Computed values

Crystal, Case, Theory, Remark, Result
N vacancy near the interface of SiO2 on the polar faces of GaN, "1.3 Å inside GaN from its Ga-polar (0001) interface with SiO2 (interface 1), bonded to 4 Ga", TASK, one site in one model; the defect moves or rebonds away from this site; includes a wider rearrangement of the stack; not converged with the cell's size; the same calculation in HSE06 missed its lab check, thermodynamic charge transition level ε(+3/+1) referenced to the GaN valence band maximum 1.33 eV
oxygen vacancy near the Al2O3/GaN(0001) interface, "interface 1, GaN (0001) (Ga face)/amorphous Al2O3, d = 3.6 Å into the Al2O3, site bonded to 3 Al atoms", r²SCAN, one site in one model; a lower structure may be missing; the same calculation in HSE06 missed its lab check, thermodynamic charge transition level ε(+2/0) referenced to the GaN valence band maximum 2.07 eV
an N vacancy near the interface of Si3N4 on the polar faces of GaN, "1.5 Å into the amorphous Si3N4 from interface 1, the Ga face, (0001), of GaN against Si3N4, at a site bonded to 1 Ga + 2 Si", HSE06, one site in one model; the defect moves or rebonds away from this site; this method missed its lab check, "thermodynamic charge transition level ε(+1/-1) referenced to the GaN valence band maximum 2.30 eV; distance below the GaN CBM of the Fermi level at which charge states +1 and -1 have equal formation energy 0.91 eV; E(+1/-1) − EV, with EV of amorphous Si3N4 1.82 eV; E_CBM(a-Si3N4) − ε(+1/-1) 2.63 eV"
near-interface V_N in a pseudomorphic Al0.25Ga0.75N/GaN(0001) heterostructure, "3.6 Å deep in GaN from interface 2, the N-polar (000-1) face of GaN in contact with Al0.25Ga0.75N, 4-fold Ga coordinated", HSE06, one site in one model; a metastable level; this method missed its lab check, thermodynamic charge transition level ε(+3/+2) referenced to the GaN valence band maximum 0.53 eV; distance below the GaN CBM of the Fermi level at which charge states +3 and +2 have equal formation energy 2.68 eV; thermodynamic charge transition level ε(+3/+2) referenced to the Al0.25Ga0.75N valence band maximum 0.71 eV; distance below the Al0.25Ga0.75N CBM of the Fermi level at which charge states +3 and +2 have equal formation energy 3.01 eV; thermodynamic charge transition level ε(+2/+1) referenced to the GaN valence band maximum 0.42 eV; distance below the GaN CBM of the Fermi level at which charge states +2 and +1 have equal formation energy 2.79 eV